DFT results

TaN (P63/mmc) / DFT-LDA / near-Fermi-level density of states (DOS, window half-width ≈ 0.4 eV): 0.184 states/eV per atom
La6P4TeSe (C2/m) / r²SCAN / near-Fermi-level density of states (DOS, window half-width ≈ 0.4 eV): 0.337 states/eV per atom / highest Γ-point phonon frequency of the simulation cell: 261.4 1/cm / alloy formation enthalpy from the Immm parent compounds La3P2Te and La3P2Se: 2.267 meV per atom
BaCaSn (P-1) / HSE / near-Fermi-level density of states (DOS, window half-width ≈ 0.4 eV): 0.655 states/eV per atom / highest Γ-point phonon frequency of the simulation cell: 156.0 1/cm
Ta2WN3 (P-62c), on the lattice of Ta2NbN3 / r²SCAN / near-Fermi-level density of states (DOS, window half-width ≈ 0.4 eV): 0.361 states/eV per atom
orthorhombic In4SiGeS2Te4 (Amm2, No. 38), at 1.5 GPa / OFR2 / near-Fermi-level density of states (DOS, window half-width ≈ 0.4 eV): 0.386 states/eV per atom
tetragonal AlWNb2 (P4/mmm, No. 123) / GGA-PBEsol / near-Fermi-level density of states (DOS, window half-width ≈ 0.4 eV): 0.746 states/eV per atom / highest Γ-point phonon frequency of the simulation cell: 326.5 1/cm
tetragonal Zn2AgAu3 (P4/mmm, No. 123) / r²SCAN / near-Fermi-level density of states (DOS, window half-width ≈ 0.4 eV): 0.243 states/eV per atom
B1-MoN (Fm-3m) / HSE / near-Fermi-level density of states (DOS, window half-width ≈ 0.4 eV): 0.666 states/eV per atom / highest Γ-point phonon frequency of the simulation cell: 400.4 1/cm
orthorhombic Ni2CoTa (Fmmm, No. 69) / r²SCAN+rVV10 (remark: doubtful: a missing or small moment may come from starting with too little spin, or none) / near-Fermi-level density of states (DOS, window half-width ≈ 0.4 eV): 1.047 states/eV per atom
trigonal CrW3Si2C6 (P3m1, No. 156) / GGA-PBEsol / near-Fermi-level density of states (DOS, window half-width ≈ 0.4 eV): 0.493 states/eV per atom / spin polarization near the Fermi level: 6.49 % / VRH shear modulus G: 62.35 GPa / VRH Young's modulus: 170.6 GPa / elastic modulus C11: 324.6 GPa / elastic modulus C12: 109.9 GPa
monoclinic Ta6C5 (C2/m, No. 12) / LAK / near-Fermi-level density of states (DOS, window half-width ≈ 0.4 eV): 0.300 states/eV per atom
V9Ti2Re (Cmmm) / HSE03 / near-Fermi-level density of states (DOS, window half-width ≈ 0.4 eV): 1.126 states/eV per atom
YZrSb2 (C2/m) / HSE12 / near-Fermi-level density of states (DOS, window half-width ≈ 0.4 eV): 0.393 states/eV per atom
monoclinic copper carbodiimide (P2_1/c, No. 14) / DFT-LDA / near-Fermi-level density of states (DOS, window half-width ≈ 0.4 eV): 0.438 states/eV per atom
MnRh2In (R-3m) / rMS-RPBEl / near-Fermi-level density of states (DOS, window half-width ≈ 0.4 eV): 0.483 states/eV per atom / largest local spin magnetic moment μ_spin: 3.981 μB
monoclinic AlGa2B3N2Sb4 (Cm, No. 8) / EV93 / near-Fermi-level density of states (DOS, window half-width ≈ 0.4 eV): 0.196 states/eV per atom
tetragonal Zn2Ca7SrBa2 (I4mm, No. 107), at the lattice parameters of Ba2SrCa7Mg2 / BEEF-vdW / near-Fermi-level density of states (DOS, window half-width ≈ 0.4 eV): 1.234 states/eV per atom
monoclinic MoV2Nb (C2, No. 5) / GGA-PBEsol / near-Fermi-level density of states (DOS, window half-width ≈ 0.4 eV): 1.189 states/eV per atom / highest Γ-point phonon frequency of the simulation cell: 271.3 1/cm / alloy formation enthalpy from the Immm parent compounds V3Mo and Nb3Mo: 45.46 meV per atom
L21 SnFe2Ti / MVS / near-Fermi-level density of states (DOS, window half-width ≈ 0.4 eV): 0.477 states/eV per atom
trigonal Pd9V2Ta (P-3m1, No. 164) / MVS / near-Fermi-level density of states (DOS, window half-width ≈ 0.4 eV): 0.776 states/eV per atom / spin polarization near the Fermi level: 81.00 % / largest local spin magnetic moment μ_spin: 1.949 μB
CrAu5 (Cmmm), -0.75% biaxial strain in the (001) plane / r²SCAN / near-Fermi-level density of states (DOS, window half-width ≈ 0.4 eV): 0.312 states/eV per atom / highest Γ-point phonon frequency of the simulation cell: 184.4 1/cm / largest local spin magnetic moment μ_spin: 3.954 μB
monoclinic Ta10SiGe (C2/m, No. 12) / rev-vdW-DF2 / near-Fermi-level density of states (DOS, window half-width ≈ 0.4 eV): 0.802 states/eV per atom
tetragonal TaTiC2 (P4mm, No. 99) / BEEF-vdW / near-Fermi-level density of states (DOS, window half-width ≈ 0.4 eV): 0.300 states/eV per atom
LuWO4 (P2/c), at 5 GPa / r²SCAN+SOC / near-Fermi-level density of states (DOS, window half-width ≈ 0.4 eV): 0.406 states/eV per atom
tetragonal Fe2SrPAs (I4mm, No. 107) / DFT-LDA / near-Fermi-level density of states (DOS, window half-width ≈ 0.4 eV): 0.680 states/eV per atom
L12 Pt3Ni (Pm-3m) / HSEsol / near-Fermi-level density of states (DOS, window half-width ≈ 0.4 eV): 0.800 states/eV per atom / spin polarization near the Fermi level: -39.68 % / largest local spin magnetic moment μ_spin: 1.262 μB
AuAgIn4 (P4/mmm) / GGA-PBEsol / near-Fermi-level density of states (DOS, window half-width ≈ 0.4 eV): 0.334 states/eV per atom
Ba3Ti2S7 (I4/mmm) / revTPSS / near-Fermi-level density of states (DOS, window half-width ≈ 0.4 eV): 0.239 states/eV per atom
trigonal Al8La3Sr (P3m1, No. 156) / DFT-LDA / near-Fermi-level density of states (DOS, window half-width ≈ 0.4 eV): 0.622 states/eV per atom
hexagonal Zr3O2S (P6_3/mmc, No. 194), at the lattice parameters of Zr3C2S / HSE / near-Fermi-level density of states (DOS, window half-width ≈ 0.4 eV): 0.461 states/eV per atom
tetragonal Ru4Ca2Sr2SiGe3 (I4mm, No. 107), (001)-plane biaxial strain: +2.4% / DFT-LDA / near-Fermi-level density of states (DOS, window half-width ≈ 0.4 eV): 0.416 states/eV per atom
cubic Hg3GaAu4Mg4 (P-43m, No. 215) / r²SCAN+rVV10 (remark: doubtful) / near-Fermi-level density of states (DOS, window half-width ≈ 0.4 eV): 0.409 states/eV per atom